Simulation summary

* amorphous In-Ga-Zn oxide (In:Ga:Zn = 1:3:6), Ga atom (with a share of the trapped electrons; neighbours O at 1.85, 1.90 and 1.91 Å; nearest metal Ga at 2.37 Å; 4.1 Å from the defect) at an O vacancy holding one H (charge -1; as H on metal; the missing O was bonded to 1 Ga and 3 Zn; nearest metals Ga at 1.8 Å, Zn at 1.9 Å, Zn at 2.2 Å, Zn at 2.6 Å and Zn at 3.3 Å): LAK on r2SCAN geometries (remark: such values missed their lab check; a learned potential made the glass; metals trap two of the electrons, and in HSE06 such forms are almost never as stable as charge +1) ⁷¹Ga NMR quadrupolar coupling parameter C_Q -24.3 MHz, quadrupolar asymmetry parameter η$_Q$ 0.48
* gas-phase dissociation Mg(NH2)(OiPr) → Mg(OiPr) + NH2: PBE0-D3(BJ)//ωB97X-D3(BJ) (remark: not checked against measurements) bond dissociation energy at 0 K 3.32 eV
* bare NiAl(110), surface Ni atom (bonded to H, 6 Al and 4 Ni, and to Al of the adsorbate; level with the adsorbate-free surface's top heavy atom) beside intact adsorbed AlHMe2, coverage 1.08 per nm²: r2SCAN on r2SCAN+rVV10 geometries (remark: partly dissociated, with a bond stretched by over 18%) Ni Bader charge (ground state) -1.52 e, q$_{Bader}$(Ni) with the core hole (hole charge included) -0.70 e
* amorphous Si3N4 with 4.3 F and 4.3 NH per nm², reaction MoCl5 → MoCl4* + Cl* (opening one of the surface's Si-N bonds), 1.16 nm² cell: r2SCAN+rVV10 (remark: its edge-sharing tetrahedra may be unusually reactive; one patch of a glass that a learned potential made; the slab has a lower form) bond distance of the new Mo-N bond in the final state 1.91 Å, bond distance of the new Cl-Si bond in the final state 2.05 Å
* tetragonal CuAuSn [I4/mmm], r2SCAN structure: PBEsol ballistic conductance per unit area across the (001) plane 0.537 ×10¹⁵ S/m², ballistic conductance per unit area across the (100) plane 0.757 ×10¹⁵ S/m², ballistic conductance per unit area across the (110) plane 0.730 ×10¹⁵ S/m², ballistic conductance per unit area across the (101) plane 0.757 ×10¹⁵ S/m², ballistic conductance per unit area across the (111) plane 0.733 ×10¹⁵ S/m²
* non-crystalline SiO$_2$ with 4.1 surface OH groups per square nanometer, reaction O-H* + Ru(EtCp)2 → O-Ru(EtCp)* + EtCpH (Ru(EtCp)2 = bis(ethylcyclopentadienyl)ruthenium) at a full inhibitor layer of acetylacetone (enol) (bound by Hacac → C5H7O2* + H*; 0.7 per nm²), 1.45 nm² cell, gas at 10 Pa: transition-state theory on r2SCAN+rVV10 (remark: not checked against measurements; one patch of a glass that a learned potential made; the slab has a lower form; with estimated vibrations) log10 of the desorption rate constant of the gaseous product in s⁻¹ at 250 °C -2.3, log10 of the site-normalised forward rate (s⁻¹) at 250 °C, reverse step neglected -13.0
* clean TiN(100), reaction C4H9S* + H2O → BuSH + OH* at a full inhibitor layer of butanethiol (bound by BuSH → C4H9S* + ½ H2; 5.6 per nm²), 1.78 nm² cell, gas at 10 Pa: transition-state theory on r2SCAN+rVV10 (remark: this method missed its lab check on layers' densities and losses; includes a rearrangement of the surface; the loss may only thin the layer) log10(net TOF / s⁻¹) at 150 °C, without competing reactions 4.8, log10(net TOF / s⁻¹) at 250 °C, without competing reactions 4.7, log10(net TOF / s⁻¹) at 350 °C, without competing reactions 4.7, log10(net TOF / s⁻¹) at 450 °C, without competing reactions 4.6
* interstitial O in a stack of orthorhombic Hf0.5Zr0.5O2 between W(001) electrodes with 6.0 more O per nm², 3.0 Å inside the electrode from interface 1, 7.5×10¹³ per cm²: LAK (remark: one site in one model; includes a wider rearrangement of the stack; only its sign was checked against measurements) change in n-type Schottky barrier height, ΔSBH_n (positive with rising EWF) -0.02 eV